1. V$_3$CAs(130) slab in Cmcm, no. 63: RPBE RPBE energy barrier for dissociative chemisorption of H$_2$(g) 0.04 eV, activation barrier E$_a$ for H$_2$(ads) dissociation calculated with the RPBE functional 0.15 eV, transition-state energy E$_{TS}$ for dissociative adsorption of H$_2$ with the RPBE functional 0.03 eV, adsorption energy of intact H$_2$ (RPBE) -0.12 eV, RPBE dissociative adsorption energy of H$_2$ (adjacent fragments) -0.40 eV